First-principles data

hexagonal In3Mg2La in P63/mmc by r2SCAN -> avg. Bader vol. (La) 26.0 Å3, avg. Bader vol. (Mg) 9.6 Å3, avg. Bader vol. (In) 36.7 Å3
rhombohedral InPt8Ca3 in R3m by r2SCAN -> avg. Bader vol. (Ca) 12.6 Å3, avg. Bader vol. (Pt) 20.6 Å3, avg. Bader vol. (In) 18.6 Å3